formula & symmetry & system & method & remark & result \\
\hline
FeLa3MnO14Sb3 & R-3m & - & r²SCAN & - & D_calc 6.347 g/cm³; average nearest-neighbour interatomic distance 2.040 Å; lattice constant a 7.558 Å; cell length c 17.72 Å; Mn–neighbour distance averaged over the 2 closest atoms 2.177 Å; Fe–neighbour distance averaged over the 2 closest atoms 1.958 Å \\
CoO2Pt delafossite & - & Ga-for-Pt substitution, 1 in 7 & r²SCAN & doubtful & DOS within ~0.4 eV of EF 0.184 states/eV per atom \\
Al3As2GaP2 & P-4m2 & Sn-for-Al substitution (next to 4 As), 1 in 12 & HSE & - & substitutional energy 2.23 eV \\
KBaVF6 & P3m1 & neutral K interstitial, 27-atom cell, from the pure elements & HSE & doubtful: it includes the strain energy of another functional's geometry & ΔEf 2.33 eV \\